Computed values

formula; space group; system; theory; result
Ga2AlP3; P3m1; Si substituting for Ga (site 2 of 2), 25% Si; r2SCAN+D3(BJ); "calculated width of the largest electronic gap close to E_F 0.729 eV; calculated E_gap (HOMO-LUMO) 0.000 eV"
In6Al12CN17; Cm; -; GGA-PBE; maximum atom-resolved spin moment 0.265 μ_B